Simulation summary

When Ba₃MgGa [No. 63] is calculated with r2SCAN+rVV10, the average Bader charge of Ba is 0.82 e, the average Bader charge of Mg is -0.81 e and the average Bader charge of Ga is -1.66 e.
When BaSrCaFeO6 [F-43m] is calculated with r2SCAN+U, the volume scaling exponent of the magnetic moment is 0.24 and the bulk modulus is 121 GPa.
When Sr2Pt3AlGe4 [P-4m2] is calculated with DFT-r2SCAN, the interband part of Im ε(ω) at a photon energy of 0.5 eV is 74, the interband part of Im ε(ω) at a photon energy of 0.75 eV is 37, the interband part of Im ε(ω) at a photon energy of 1 eV is 25, the interband part of Im ε(ω) at a photon energy of 1.25 eV is 18, the interband part of Im ε(ω) at a photon energy of 1.5 eV is 18 and the interband part of Im ε(ω) at a photon energy of 2 eV is 11.
We ran DFT-r2SCAN on NbZnGa₂ [No. 123] and found that its volume per atom is 15.3 Å3/atom.